Computed values

silicon, I_Si defect, q = +1, without phonon-carrier scattering by r²SCAN + T-matrix and Boltzmann transport (remark: this method missed its lab check on dopants that give free carriers; rough, as it's largely extrapolated to long waves; rough, as its electronic state depends on the k-points) => κ_lat(300 K) at a defect concentration of 1×10²¹ cm⁻³ 17.2 W/m-K
amorphous 1:3:2 indium-gallium-zinc oxide, O atom (bonded to 1 In, 1 Ga and 1 Zn; 1.63 Å from the defect) at interstitial H (charge -1; as a hydroxyl; nearest metals Ga at 2.4 Å, Ga at 2.5 Å, Zn at 2.6 Å, Zn at 2.7 Å and In at 2.8 Å) by HSE06 on r²SCAN geometries (remark: such values missed their lab check; a learned potential made the glass; metals trap two of the electrons, and in HSE06 such forms are almost never as stable as charge +1) => ¹⁷O quadrupole coupling constant (C_Q) -4.73 MHz